Calculated properties

* InAl3Sb2As2 in P3m1, no. 156: PBEsol C44 22.59 GPa, νH 0.295, empirical Vickers hardness estimate 4.035 GPa, longitudinal sound speed in the polycrystalline material 4.514 km s⁻¹, isotropic aggregate VS 2.436 km s⁻¹, θD from the mean sound velocity 269.3 K
* GeO2 in P21/c, on the lattice of TiO2: GW (G0W0 from PBE) calculated VBM–CBM gap 2.34 eV [measured: unstrained GeO2 (rutile, P42/mnm): optical gap = 5.35 eV (direct-allowed transition)]
* Ca2RhN2 in I4/mmm: PBEsol softest optical mode frequency at q = 0 (negative if unstable) 173.7 1/cm, e-ph resistivity at 300 K (I ∥ ab) 47.57 uOhm cm, phonon-limited electrical resistivity ρc at 300 K 26.64 uOhm cm, total EPC strength λ 0.393, electron mean free path (EMFP) at 300 K 5.471 nm
* Mg2ZnO3 in Cc, no. 9: r²SCAN length of lattice vector a 5.581 Å, cell parameter along the b axis 9.655 Å, c 5.591 Å, density ρ 3.792 g/cc, average nearest-neighbor distance 1.969 Å, lattice parameter β (conventional cell) 109.6 °
* SnCd4Se5 in I-4, no. 82: HSE06 formation enthalpy -0.62 eV per atom
* HfFe5 in F-43m, no. 216, at 7.5 GPa: PBEsol softest optical mode frequency at q = 0 (negative if unstable) 177.1 1/cm
* MgNi2Al in Fm-3m: r²SCAN mean atomic volume 12.5 Å³/atom
* CsInO2 in R-3m, no. 166: PBEsol+D3 K0 96 GPa
* Ga4AsBi3 in R3m: r²SCAN formation enthalpy -0.08 eV per atom
* Sn2Zn2SSe3 in R3m, no. 160: MACE-MPA-0 (machine-learned potential) (remark: without LO-TO splitting) highest-frequency Γ mode without LO–TO splitting 239 1/cm
* Mg3Pd2In in P4/mmm, no. 123: r²SCAN c-axis resistivity–mean free path product 10.47 10⁻¹⁶ Ω m²
* ZrV2O4 in Imma, no. 74, at the lattice parameters of TiV2O4: PBEsol total magnetic moment per atom 0.00 μB per atom